{"compound": "the gas-phase ligand exchange IrF6 + SiCl4 → IrClF5 + SiCl3F", "method": "PW6B95-D3(BJ)//ωB97X-D3(BJ)", "remark": "not checked against measurements; strong spin-orbit coupling is left out", "heat of reaction ΔH at 298 K [kJ mol⁻¹]": -90.9}
{"compound": "the gas-phase reaction Hf(N(CH3)2)3Cp → Hf(CH3NCH2)(N(CH3)2)Cp + HN(CH3)2", "method": "rev-vdW-DF2//PBE0-D3(BJ)", "remark": "not checked against measurements", "ΔH_rxn at 298 K [kJ mol⁻¹]": 212.7}
{"compound": "the gas-phase reaction Hf(MeCp)2(CH3)2 + HOSiH2OSiH2OH → Hf(OSiH2OSiH2OH)(MeCp)(CH3)2 + MeCpH", "system": "second reactant: a molecular model of a pair of neighbouring silanols; surface modeled: silica; MeCpH: 1-methylcyclopentadiene", "method": "ωB97M-V//ωB97X-D3(BJ)", "remark": "not checked against measurements; the new group bends back onto the metal, which a surface may not allow", "heat of reaction ΔH at 298 K [kJ mol⁻¹]": -22.0, "Gibbs free energy change for the reaction at 100 °C and 1 bar [kJ mol⁻¹]": -23.9, "Gibbs free energy change for the reaction at 200 °C and 1 bar [kJ mol⁻¹]": -24.1, "Gibbs free energy change for the reaction at 300 °C and 1 bar [kJ mol⁻¹]": -24.3, "Gibbs free energy change for the reaction at 400 °C and 1 bar [kJ mol⁻¹]": -24.3}
{"compound": "abstraction reaction SiH₄ + O → SiH₃ + OH in the gas phase", "method": "r2SCAN-D4//ωB97X-D3(BJ)", "heat of reaction ΔH at 298 K [kJ mol⁻¹]": -67.8}
{"compound": "the gas-phase protolysis PtCl2(CO)2 + HCOOH → Pt(HCOO)Cl(CO)2 + HCl", "method": "ωB97M-V//ωB97X-D3(BJ)", "remark": "this method missed its lab check on transition metals' reaction enthalpies", "heat of reaction ΔH at 298 K [kJ mol⁻¹]": 31.7, "Gibbs free energy change for the reaction at 100 °C and 1 bar [kJ mol⁻¹]": 42.6, "Gibbs free energy change for the reaction at 200 °C and 1 bar [kJ mol⁻¹]": 45.6, "Gibbs free energy change for the reaction at 300 °C and 1 bar [kJ mol⁻¹]": 48.5, "Gibbs free energy change for the reaction at 400 °C and 1 bar [kJ mol⁻¹]": 51.3}
{"compound": "the gas-phase reaction cyclo[CH(CH2CH3)CH2CH2CH2CH2] → cyclo[CH2CH2CH2CH2CH] + C2H5", "method": "rev-vdW-DF2//PBE0-D3(BJ)", "ΔH_rxn at 298 K [kJ mol⁻¹]": 338.1}
{"compound": "the gas-phase reaction SiMe3Cl + HF → SiMe3F + HCl", "method": "ωB97M(2)//PBE0-D3(BJ)", "heat of reaction at 298 K (ΔH, negative if exothermic) [kJ mol⁻¹]": -39.0}
{"compound": "gas-phase reaction SiH2Br2 → SiHBr + HBr", "method": "ωB97M-V//PBE0-D3(BJ)", "heat of reaction at 298 K (ΔH, negative if exothermic) [kJ mol⁻¹]": 262.8, "Gibbs free energy of reaction at 298 K and 1 bar [kJ mol⁻¹]": 218, "Gibbs free energy of reaction at 500 K and 1 bar [kJ mol⁻¹]": 187, "Gibbs free energy of reaction at 700 K and 1 bar [kJ mol⁻¹]": 156}
{"compound": "the gas-phase oxidative addition Ir(Me-amd)(CO)2 + SiH4 → IrH(Me-amd)(SiH3)(CO)2", "system": "Me-amd: N,N'-dimethylacetamidinate", "method": "PW6B95-D3(BJ)//ωB97X-D3(BJ)", "remark": "the same calculation in ωB97M-V missed its lab check on transition metals' reaction enthalpies", "heat of reaction ΔH at 298 K [kJ mol⁻¹]": -43.5}
{"compound": "gas-phase reaction Al(CH3CH2CH2CH2)(CH3)2 → Al(CH3) + CH3CH2CH2CH2CH3", "method": "ωB97M(2)//PBE0-D3(BJ)", "remark": "not checked against measurements", "ΔH_rxn at 298 K [kJ mol⁻¹]": 137.4}
{"compound": "gas-phase H₂ oxidative addition to the (acac)Cu fragment giving (acac)CuH₂", "system": "acac: acetylacetonate", "method": "PBE0-D3(BJ)//ωB97X-D3(BJ)", "remark": "the same calculation in ωB97M-V missed its lab check on transition metals' reaction enthalpies; a species has a lower, rearranged form; a species is a high-lying triplet, not what would really form", "heat of reaction ΔH at 298 K [kJ mol⁻¹]": 223.1}
{"compound": "gas-phase reaction GaMe2Et → GaHMe2 + C2H4", "method": "ωB97M(2)//PBE0-D3(BJ)", "remark": "not checked against measurements", "heat of reaction at 298 K (ΔH, negative if exothermic) [kJ mol⁻¹]": 112.8}
{"compound": "the gas-phase reaction Pb(OEt)2 → PbH(OEt) + MeCHO", "method": "PBE0-D3(BJ)", "remark": "not checked against measurements", "heat of reaction at 298 K (ΔH, negative if exothermic) [kJ mol⁻¹]": 127.5, "entropy of reaction at 298 K and 1 bar [J/(mol K)]": 173}
{"compound": "gas-phase reaction IrF6 → IrF5 + F", "method": "CCSD(T)//PBE0-D3(BJ)", "remark": "not checked against measurements", "ΔH_rxn at 298 K [kJ mol⁻¹]": 293.1}
{"compound": "gas-phase reaction BH2N(C(CH3)(NCH(CH3)2))(CH(CH3)2) → BH2N(C(CH3)(NCH(CH3)2))(CHCH3) + CH3", "method": "r2SCAN-D4//PBE0-D3(BJ)", "remark": "not checked against measurements", "ΔH_rxn at 298 K [kJ mol⁻¹]": 281.1}
{"compound": "gas-phase reaction PH2(NEtMe) → PH + HNEtMe", "method": "ωB97M-V//PBE0-D3(BJ)", "remark": "not checked against measurements", "heat of reaction at 298 K (ΔH, negative if exothermic) [kJ mol⁻¹]": 215.9, "Gibbs free energy of reaction at 298 K and 1 bar [kJ mol⁻¹]": 170, "Gibbs free energy of reaction at 500 K and 1 bar [kJ mol⁻¹]": 138, "Gibbs free energy of reaction at 700 K and 1 bar [kJ mol⁻¹]": 107}
{"compound": "the gas-phase reaction SiH3Cl + NH3 → SiH3(NH2) + HCl", "method": "CCSD(T)//PBE0-D3(BJ)", "heat of reaction at 298 K (ΔH, negative if exothermic) [kJ mol⁻¹]": 42.3}
{"compound": "addition channel of the gas-phase WOF₄ + H₂ reaction leading to WH(OH)F₄", "method": "ωB97M-V//ωB97X-D3(BJ)", "remark": "not checked against measurements", "heat of reaction ΔH at 298 K [kJ mol⁻¹]": 102.0, "Gibbs free energy change for the reaction at 100 °C and 1 bar [kJ mol⁻¹]": 139.9, "Gibbs free energy change for the reaction at 200 °C and 1 bar [kJ mol⁻¹]": 150.8, "Gibbs free energy change for the reaction at 300 °C and 1 bar [kJ mol⁻¹]": 161.8, "Gibbs free energy change for the reaction at 400 °C and 1 bar [kJ mol⁻¹]": 172.9}
{"compound": "gas-phase reaction CH3NC(CH3)NCO → CH3NCCH2 + NHCO", "method": "RPBE//PBE0-D3(BJ)", "remark": "not checked against measurements", "ΔH_rxn at 298 K [kJ mol⁻¹]": 87.7}
{"compound": "abstraction reaction TaCl₅ + H → TaCl₄ + HCl in the gas phase", "method": "PBE0-D3(BJ)//ωB97X-D3(BJ)", "remark": "the same calculation in ωB97M-V missed its lab check on transition metals' reaction enthalpies; strong spin-orbit coupling is left out", "heat of reaction ΔH at 298 K [kJ mol⁻¹]": -72.3}
{"compound": "gas-phase reaction CoCp(CO) + Si(NH2)(OSiH3)3 → CoH(NHSi(OSiH3)3)Cp(CO)", "system": "second reactant: a molecular model of an amino group on oxide; surface modeled: silicon oxynitride", "method": "ωB97M-V//ωB97X-D3(BJ)", "remark": "not checked against measurements", "heat of reaction ΔH at 298 K [kJ mol⁻¹]": 32.4, "Gibbs free energy change for the reaction at 100 °C and 1 bar [kJ mol⁻¹]": 119.7, "Gibbs free energy change for the reaction at 200 °C and 1 bar [kJ mol⁻¹]": 143.6, "Gibbs free energy change for the reaction at 300 °C and 1 bar [kJ mol⁻¹]": 167.5, "Gibbs free energy change for the reaction at 400 °C and 1 bar [kJ mol⁻¹]": 191.3}
{"compound": "the gas-phase reaction Ga(NEtMe)3 + HF → GaF(NEtMe)2 + HNEtMe", "method": "CCSD(T)//PBE0-D3(BJ)", "remark": "not checked against measurements", "heat of reaction at 298 K (ΔH, negative if exothermic) [kJ mol⁻¹]": -59.9}
{"compound": "gas-phase reaction MoO2(tBu-amd)2 + H2 → MoO2H(tBu-amd) + HtBu-amd", "system": "tBu-amd: N,N'-di-tert-butylacetamidinato", "method": "PBE0-D3(BJ)", "remark": "not checked against measurements", "heat of reaction at 298 K (ΔH, negative if exothermic) [kJ mol⁻¹]": 22.5, "entropy of reaction at 298 K and 1 bar [J/(mol K)]": 116}
{"compound": "exchange reaction BCl₃(g) + Zn(C₂H₅)₂(g) → BCl₂CH₂CH₃(g) + Zn(C₂H₅)Cl(g)", "method": "CCSD(T)//ωB97X-D3(BJ)", "remark": "not checked against measurements", "heat of reaction ΔH at 298 K [kJ mol⁻¹]": -109.6}
{"compound": "gas-phase reaction BHBr2 → BBr2 + H", "method": "RPBE//PBE0-D3(BJ)", "remark": "not checked against measurements", "ΔH_rxn at 298 K [kJ mol⁻¹]": 400.5}
{"compound": "gas-phase reaction MeCpH → cyclo[C(CH2)CHCHCHCH] + H2", "system": "MeCpH: 1-methylcyclopentadiene", "method": "ωB97M-V//PBE0-D3(BJ)", "remark": "not checked against measurements", "ΔH_rxn at 298 K [kJ mol⁻¹]": 127.3}
{"compound": "the gas-phase reaction SiMe3(iBu) → SiHMe3 + Me2C=CH2", "method": "r2SCAN-D4//PBE0-D3(BJ)", "remark": "not checked against measurements", "heat of reaction at 298 K (ΔH, negative if exothermic) [kJ mol⁻¹]": 104.9}
{"compound": "the gas-phase reaction SiH2Br2 + HF → SiHFBr2 + H2", "method": "r2SCAN-D4//PBE0-D3(BJ)", "heat of reaction at 298 K (ΔH, negative if exothermic) [kJ mol⁻¹]": -132.5}
{"compound": "gas-phase oxidative addition RhCp + CH3OH → RhH(CH3O)Cp", "method": "CCSD(T)//ωB97X-D3(BJ)", "remark": "the same calculation in ωB97M-V missed its lab check on transition metals' reaction enthalpies", "heat of reaction ΔH at 298 K [kJ mol⁻¹]": -132.3}
{"compound": "gas-phase reaction Si(OEt)4 + HF → SiF(OEt)3 + EtOH", "method": "r2SCAN-D4//PBE0-D3(BJ)", "remark": "not checked against measurements", "heat of reaction at 298 K (ΔH, negative if exothermic) [kJ mol⁻¹]": -37.4}
{"compound": "addition channel of the gas-phase WO₂Cl₂ + NH₃ reaction leading to WO(NH₂)(OH)Cl₂", "method": "ωB97M-V//ωB97X-D3(BJ)", "remark": "not checked against measurements", "heat of reaction ΔH at 298 K [kJ mol⁻¹]": -11.9, "Gibbs free energy change for the reaction at 100 °C and 1 bar [kJ mol⁻¹]": 40.3, "Gibbs free energy change for the reaction at 200 °C and 1 bar [kJ mol⁻¹]": 54.3, "Gibbs free energy change for the reaction at 300 °C and 1 bar [kJ mol⁻¹]": 68.0, "Gibbs free energy change for the reaction at 400 °C and 1 bar [kJ mol⁻¹]": 81.5}
{"compound": "WOF₄ + SiH₂ → WO(SiH₂F)F₃ (insertion, gas phase)", "method": "CCSD(T)//ωB97X-D3(BJ)", "remark": "the same calculation in ωB97M-V missed its lab check on transition metals' reaction enthalpies", "heat of reaction ΔH at 298 K [kJ mol⁻¹]": -217.9}